Ir4Ni2AlIn5 in I4/mmm by MACE-MPA-0 (machine-learned potential) => G$_{VRH}$ 47.71 GPa, E$_{VRH}$ 130.6 GPa, elastic modulus C$_{11}$ 246.0 GPa, elastic modulus C$_{12}$ 107.0 GPa, elastic modulus C$_{13}$ 153.7 GPa, elastic modulus C$_{33}$ 177.4 GPa
Co7Au in Fm-3m by MACE-MPA-0 (machine-learned potential) => G$_{VRH}$ 96.41 GPa, E$_{VRH}$ 247.5 GPa, elastic modulus C$_{11}$ 273.2 GPa, elastic modulus C$_{12}$ 149.5 GPa, elastic modulus C$_{44}$ 129.8 GPa, ν$_{VRH}$ 0.284
Ni$_2$PdPt$_3$Sb$_6$ in R$\bar{3}$ by MACE-MPA-0 (machine-learned potential) => G$_{VRH}$ 37.84 GPa, E$_{VRH}$ 102.0 GPa, ω$_{max}$(Γ) of the simulation cell 205.2 cm^-1, mixing energy relative to NiPtSb$_2$ and PdPtSb$_2$ in the P$\bar{3}$m1 structure 6.472 meV/atom, ν$_{VRH}$ 0.348, aggregate compressional wave velocity V$_P$ 3.918 km s⁻¹
Sc4FeRu3 in Im-3m by HSE06 (remark: doubtful) => G$_{VRH}$ 8.80 GPa, E$_{VRH}$ 25.85 GPa, ω$_{max}$(Γ) of the simulation cell 305.9 cm^-1, mixing energy relative to ScFe and ScRu in the Pm$\bar{3}$m structure -45.52 meV/atom, ν$_{VRH}$ 0.470, aggregate compressional wave velocity V$_P$ 4.800 km s⁻¹
ordered YFe$_2$Sn$_{0.5}$Si$_{1.5}$ in Amm2 by PET-OMat-S (machine-learned potential) => G$_{VRH}$ 41.08 GPa, E$_{VRH}$ 109.8 GPa, ν$_{VRH}$ 0.336, aggregate compressional wave velocity V$_P$ 5.179 km s⁻¹, polycrystalline shear wave velocity 2.573 km s⁻¹, Debye temperature (elastic) 340.0 K
LaPdAs in F-43m by PET-OMat-S (machine-learned potential) => G$_{VRH}$ 26.54 GPa, E$_{VRH}$ 72.20 GPa, elastic modulus C$_{11}$ 131.2 GPa, elastic modulus C$_{12}$ 63.47 GPa, elastic modulus C$_{44}$ 22.52 GPa, ν$_{VRH}$ 0.360
Sc$_5$AlN$_6$ in Cmmm by PET-OMat-S (machine-learned potential) => G$_{VRH}$ 150.6 GPa, E$_{VRH}$ 359.9 GPa, ν$_{VRH}$ 0.195, aggregate compressional wave velocity V$_P$ 9.750 km s⁻¹, polycrystalline shear wave velocity 6.003 km s⁻¹, Debye temperature (elastic) 883.6 K
Cu2GaFeTe4 in I-4 by MACE-MPA-0 (machine-learned potential) => G$_{VRH}$ 20.73 GPa, E$_{VRH}$ 54.67 GPa, elastic modulus C$_{11}$ 68.09 GPa, elastic modulus C$_{12}$ 41.59 GPa, elastic modulus C$_{13}$ 41.30 GPa, elastic modulus C$_{33}$ 67.55 GPa
CuGaSi2O6 in R32 by SevenNet-0 (machine-learned potential) => G$_{VRH}$ 43.14 GPa, E$_{VRH}$ 121.3 GPa, elastic modulus C$_{11}$ 312.2 GPa, elastic modulus C$_{12}$ 256.2 GPa, elastic modulus C$_{13}$ 118.7 GPa, elastic modulus C$_{33}$ 342.6 GPa
GeHfO$_3$ in P2$_1$/m by PET-OMAD-S (machine-learned potential) => G$_{VRH}$ 52.44 GPa, E$_{VRH}$ 132.7 GPa, ν$_{VRH}$ 0.265, aggregate compressional wave velocity V$_P$ 4.671 km s⁻¹, polycrystalline shear wave velocity 2.641 km s⁻¹, Debye temperature (elastic) 369.9 K
K$_4$NiP$_2$S$_8$ in P$\bar{1}$ by PBEsol => G$_{VRH}$ 7.04 GPa, E$_{VRH}$ 18.21 GPa, ν$_{VRH}$ 0.293, aggregate compressional wave velocity V$_P$ 3.216 km s⁻¹, polycrystalline shear wave velocity 1.738 km s⁻¹
CsRb$_2$InBr$_2$Cl$_2$ in P2/m by PET-OMat-S (machine-learned potential) => G$_{VRH}$ 6.00 GPa, E$_{VRH}$ 15.60 GPa, ω$_{max}$(Γ) of the simulation cell 116.5 cm^-1, ν$_{VRH}$ 0.299, aggregate compressional wave velocity V$_P$ 2.534 km s⁻¹, polycrystalline shear wave velocity 1.356 km s⁻¹
CdZrNi$_2$ in P4/mmm by SevenNet-l3i5 (machine-learned potential) => G$_{VRH}$ 31.50 GPa, E$_{VRH}$ 86.60 GPa, elastic modulus C$_{11}$ 150.0 GPa, elastic modulus C$_{12}$ 120.8 GPa, elastic modulus C$_{13}$ 89.19 GPa, elastic modulus C$_{33}$ 145.3 GPa
Lu2MnCo2 in Immm by MACE-MPA-0 (machine-learned potential) => G$_{VRH}$ 32.93 GPa, E$_{VRH}$ 88.82 GPa, ν$_{VRH}$ 0.349, aggregate compressional wave velocity V$_P$ 3.732 km s⁻¹, polycrystalline shear wave velocity 1.798 km s⁻¹, Debye temperature (elastic) 233.8 K
Pb$_3$CdTe$_4$ in P4/mmm by GFN1-xTB (tight binding) => G$_{VRH}$ 36.66 GPa, E$_{VRH}$ 95.67 GPa, elastic modulus C$_{11}$ 136.0 GPa, elastic modulus C$_{12}$ 108.8 GPa, elastic modulus C$_{13}$ 10.47 GPa, elastic modulus C$_{33}$ 205.2 GPa
ZrRh$_2$ in P6$_3$/mmc by SevenNet-0 (machine-learned potential) => G$_{VRH}$ 18.42 GPa, E$_{VRH}$ 53.42 GPa, elastic modulus C$_{11}$ 224.4 GPa, elastic modulus C$_{12}$ 189.9 GPa, elastic modulus C$_{13}$ 127.2 GPa, elastic modulus C$_{33}$ 262.6 GPa
NiGe in P213 by PET-OMAD-S (machine-learned potential) => G$_{VRH}$ 28.44 GPa, E$_{VRH}$ 80.03 GPa, elastic modulus C$_{11}$ 177.1 GPa, elastic modulus C$_{12}$ 127.2 GPa, elastic modulus C$_{44}$ 31.02 GPa, ν$_{VRH}$ 0.407
MoPt$_2$Ni in P4/mmm by EAM (force field) => G$_{VRH}$ 39.36 GPa, E$_{VRH}$ 110.4 GPa, elastic modulus C$_{11}$ 290.7 GPa, elastic modulus C$_{12}$ 133.5 GPa, elastic modulus C$_{13}$ 181.0 GPa, elastic modulus C$_{33}$ 180.5 GPa
Sn$_2$PbSi$_5$ in Cm by PBEsol => G$_{VRH}$ 37.79 GPa, E$_{VRH}$ 94.53 GPa, ω$_{max}$(Γ) of the simulation cell 476.7 cm^-1, mixing energy relative to Sn$_3$Si$_5$ and Pb$_3$Si$_5$ in the Cm structure 4.271 meV/atom, ν$_{VRH}$ 0.251, aggregate compressional wave velocity V$_P$ 4.880 km s⁻¹
Pt$_4$TiGa$_3$Ge$_4$ in P$\bar{4}$3m by MACE-MPA-0 (machine-learned potential) => G$_{VRH}$ 24.27 GPa, E$_{VRH}$ 67.50 GPa, elastic modulus C$_{11}$ 125.1 GPa, elastic modulus C$_{12}$ 91.85 GPa, elastic modulus C$_{44}$ 31.27 GPa, ν$_{VRH}$ 0.391
CoNi$_2$In$_2$ in P3m1 by PET-OMat-S (machine-learned potential) => G$_{VRH}$ 26.78 GPa, E$_{VRH}$ 74.08 GPa, elastic modulus C$_{11}$ 154.1 GPa, elastic modulus C$_{12}$ 108.4 GPa, elastic modulus C$_{13}$ 70.79 GPa, elastic modulus C$_{33}$ 150.0 GPa
MnCo in P$\bar{6}$m2 by PET-OMAD-S (machine-learned potential) => G$_{VRH}$ 136.6 GPa, E$_{VRH}$ 354.4 GPa, elastic modulus C$_{11}$ 470.0 GPa, elastic modulus C$_{12}$ 233.6 GPa, elastic modulus C$_{13}$ 168.8 GPa, elastic modulus C$_{33}$ 546.4 GPa
Hf3Mo2Pd in P4/mmm by PET-MAD-S 1.6 (machine-learned potential) => G$_{VRH}$ 46.86 GPa, E$_{VRH}$ 126.6 GPa, elastic modulus C$_{11}$ 198.7 GPa, elastic modulus C$_{12}$ 127.5 GPa, elastic modulus C$_{13}$ 102.8 GPa, elastic modulus C$_{33}$ 212.3 GPa
RuTe2 in Pa-3, at 3 GPa by r²SCAN => G$_{VRH}$ 90.07 GPa, E$_{VRH}$ 221.2 GPa, elastic modulus C$_{11}$ 288.9 GPa, elastic modulus C$_{12}$ 58.93 GPa, elastic modulus C$_{44}$ 76.44 GPa